First-principles data

formula & system & functional & remark & result \\
\hline
Mg at the (20-21)[1-210] symmetric tilt grain boundary in hcp Ru & 1.39 solute atoms per nm² & DFT-PBEsol & the same calculation in r2SCAN missed its lab check & segregation energy at the most favorable segregation site, referenced to the lowest-energy bulk Ru site (negative means segregation is favorable) -1.00 eV \\
C diffusion along the coincidence interface of Ru(0001) with Si-terminated 3C-SiC(111) & matched at 4:3 surface cells, rotated by 30°, SiC strained by 1.4% and 1.4% & DFT (r2SCAN) & this method missed its lab check; an idealized interface & solute segregation energy from the preferred site in bulk ruthenium (negative for binding) -0.64 eV \\
Mo diffusion along the coincidence interface of Ru(0001) with β-Si3N4(0001) & matched at 25:3 surface cells, rotated by 30°, Si3N4 strained by 2.6% and 2.6% & DFT (r2SCAN) & this method missed its lab check; an idealized interface & solute segregation energy from the preferred site in bulk ruthenium (negative for binding) -0.54 eV \\
Re diffusion along the coincidence interface of Ru(0001) with Ti-terminated TiN(111) & matched at 16:13 surface cells, rotated by 13.9°, TiN strained by 0.3% and 0.3% & DFT (r2SCAN) & this method missed its lab check; an idealized interface & solute segregation energy from the preferred site in bulk ruthenium (negative for binding) -0.06 eV \\